{"compound": "ZnMgSeS", "space_group": "R3m", "system": "Li-for-Zn substitution (Li_Zn)", "method": "r2SCAN with HSE06 band edges", "remark": "further charges may be stable", "charge-state transition level (0/-) referenced to the VBM [eV]": 0.60, "charge-state transition level (0/-) under the CBM [eV]": 2.42}